| compound | space group | system | functional | remark | result |
|---|---|---|---|---|---|
| γ-MoC | P-6m2 | -2% biaxial strain in the (0001) plane | DFT (r2SCAN) | - | DOS near E<sub>F</sub> (about ±0.2 eV) 0.190 states/eV per atom; average band velocity magnitude at E<sub>F</sub> 5.838 10⁵ m/s; E<sub>strain</sub> 21.55 meV atom⁻¹; mean in-plane stress (negative in compression) -17.50 GPa |
| Ga<sub>5</sub>Al<sub>3</sub>TeSe<sub>7</sub> | P3m1 | -1.5% biaxial strain parallel to (0001) | r2SCAN+D3(BJ) | - | minimum optical phonon frequency ω<sub>min</sub> at the Γ point (imaginary modes negative) 12.12 cm-1 |
| AgCu<sub>2</sub>SbTe<sub>4</sub> | I-42m | +0.75% biaxial strain parallel to (110) | DFT (PBEsol) | - | calculated band gap 0.00 eV |
| Ca6Mg2O | Fm-3m | - | SOGGA | without LO-TO splitting | ω<sub>max</sub>(Γ) 254 cm-1 |
| Ca<sub>2</sub>SCl<sub>2</sub> | P-3m1 | - | PET-OMat-S+D3(BJ) (machine-learned potential) | - | minimum optical phonon frequency ω<sub>min</sub> at the Γ point (imaginary modes negative) 92.04 cm-1 |
| Ga<sub>5</sub>AlPAs<sub>5</sub> | P3m1 | - | DFT (r2SCAN) | - | a-axis length 3.970 Å; unit-cell parameter c 19.64 Å; volumetric mass density 4.838 g/cc; mean nearest-neighbour distance 2.428 Å |
| TiNb<sub>2</sub>Ni<sub>2</sub>Ru | I4/mmm | - | HSE12s | - | calculated band gap 0.00 eV |
| Nb<sub>2</sub>TiSiC<sub>4</sub> | P3m1 | under +3% shear between [1-100] and [0001] | PET-OMat-S (machine-learned potential) | - | minimum optical phonon frequency ω<sub>min</sub> at the Γ point (imaginary modes negative) 71.30 cm-1 |
| Z phase (TaCrN) | - | - | DFT (r2SCAN) | without LO-TO splitting | ω<sub>max</sub>(Γ) 588 cm-1 |
| Ga<sub>3</sub>Al<sub>4</sub>As<sub>7</sub> | R3m | - | DFT (r2SCAN) | without LO-TO splitting | ω<sub>max</sub>(Γ) 388 cm-1 |
| PbGe<sub>3</sub>Si<sub>6</sub> | Imm2 | - | DFT (LDA) | - | average volume per atom 21.6 Å^3/atom |
| Li<sub>2</sub>TlPO<sub>4</sub> | I-42m | uniaxial [100] strain of -1.5% | PET-MAD-S 1.6 (machine-learned potential) | - | E<sub>strain</sub> 0.280 meV atom⁻¹; uniaxial stress σ (positive in tension) -0.532 GPa |
| CaZn | P4/mmm | lattice fixed to that of EuZn | HISS | - | calculated band gap 0.00 eV |
| GaAl3Bi4 | P-4m2 | - | DFT (r2SCAN) | without LO-TO splitting | ω<sub>max</sub>(Γ) 311 cm-1 |
| Ca<sub>2</sub>Rh<sub>3</sub>As | R-3m | +1% biaxial (0001) strain at constant perpendicular cell length | mBEEF | - | DOS near E<sub>F</sub> (about ±0.2 eV) 0.487 states/eV per atom; E<sub>strain</sub> 2.364 meV atom⁻¹; mean in-plane stress (negative in compression) 2.641 GPa |
| CaPtFeSi<sub>2</sub> | I-4m2 | - | DFT (PBEsol) | - | stiffness matrix element C33 223.0 GPa; stiffness matrix element C44 83.25 GPa; Poisson's ratio (Voigt–Reuss–Hill average) 0.241; v<sub>L</sub> (polycrystal) 5.813 km s⁻¹; polycrystalline shear wave velocity 3.396 km s⁻¹; Θ<sub>D</sub> (elastic) 446.9 K |
| MgCd<sub>3</sub>SeTe<sub>3</sub> | Pmm2 | - | hybrid DFT (HSE06) | - | calculated E<sub>g</sub>^dir 1.736 eV |
| Ga3NPSb | P3m1 | +1.5% shear strain between [0001] and [11-20] | hybrid DFT (HSE06) | - | calculated band gap 0.00 eV |
| HfNbCN | R3m | - | GAM | - | average volume per atom 11.5 Å^3/atom |
| Nb<sub>3</sub>In | P6<sub>3</sub>/mmc | - | DFT (r2SCAN) | - | DOS near E<sub>F</sub> (about ±0.2 eV) 1.191 states/eV per atom |
| ZnNiP | F-43m | - | DFT (PBEsol) | without LO-TO splitting | ω<sub>max</sub>(Γ) 297 cm-1 |
| NaH<sub>2</sub>N | P-42<sub>1</sub>m | - | rVV10 | - | calculated band gap 2.35 eV |
| Pd<sub>2</sub>Cl<sub>5</sub>F<sub>3</sub> | Cm | - | DFT (r2SCAN) | - | calculated E<sub>g</sub>^dir 0.403 eV |
| beta-Sn | I4<sub>1</sub>/amd | +1.6% biaxial strain parallel to (100) | WC+SOC | - | DOS near E<sub>F</sub> (about ±0.2 eV) 0.491 states/eV per atom; average band velocity magnitude at E<sub>F</sub> 12.02 10⁵ m/s |
| In<sub>3</sub>AlSb<sub>2</sub>As<sub>2</sub> | C2 | under an applied pressure of 2 GPa | hybrid DFT (HSE06) | - | minimum optical phonon frequency ω<sub>min</sub> at the Γ point (imaginary modes negative) 49.91 cm-1 |
| ordered Si<sub>0.5</sub>Ge<sub>0.125</sub>Sn<sub>0.375</sub> | Pmm2 | under an applied pressure of 1 GPa | SCAN+rVV10 | - | DOS near E<sub>F</sub> (about ±0.2 eV) 0.024 states/eV per atom |
| MgHg3Te4 | P-4m2 | - | revTPSS | doubtful: the gap is so narrow that the bands may be crossed or inverted | calculated band gap 0.06 eV |
| CdPb<sub>5</sub>S<sub>2</sub>Se<sub>4</sub> | P1 | - | optB88-vdW | doubtful | orientationally averaged effective hole mass (harmonic average) 0.227 m_e |
| CsNCO | R3m | - | DFT (PBEsol) | - | stiffness matrix element C33 26.59 GPa; stiffness matrix element C44 2.18 GPa; Poisson's ratio (Voigt–Reuss–Hill average) 0.398; v<sub>L</sub> (polycrystal) 2.550 km s⁻¹; polycrystalline shear wave velocity 1.050 km s⁻¹; Θ<sub>D</sub> (elastic) 118.9 K |
| ordered Cd<sub>0.8</sub>Zn<sub>0.2</sub>Se | I-4m2 | - | LC-ωPBE | - | minimum optical phonon frequency ω<sub>min</sub> at the Γ point (imaginary modes negative) 38.66 cm-1 |
| W<sub>6</sub>MoRh | Cmmm | - | r2SCAN+SOC | - | DOS near E<sub>F</sub> (about ±0.2 eV) 0.886 states/eV per atom |
| ordered Sc<sub>0.75</sub>Al<sub>0.25</sub>N | R-3m | - | DFT (LDA) | - | average volume per atom 10.2 Å^3/atom |